Q: What does r2SCAN give for RbMoTeO6 (No. 149) (ε = +1% along [0001], all other strain components zero)?
A: The average nearest-neighbor distance is 2.065 angstrom, the d_min(O–first shell) is 1.948 angstrom and the first-shell O bond distance (max.) is 1.977 angstrom.

Q: What does r2SCAN give for LaAuZn2Si (No. 44) (in the LaAuZn2Ge lattice)?
A: The electron-phonon mass enhancement parameter λ is 0.424 and the electron mean free path at 300 K is 7.726 nm.

Task: estimate the PET-OMAD-S+D3(BJ) (machine-learned potential) result for As4Se3Te3 (No. 8) (under biaxial strain of -3% in the (100) plane, other dimensions fixed) (remark: without LO-TO splitting).
Answer: highest optical phonon frequency at Γ 235 cm-1

Task: estimate the DD-PBE0 result for AlSiP (No. 156) (uniaxial strain ε = -1.5% along [0001]).
Answer: calculated bandgap energy 1.52 eV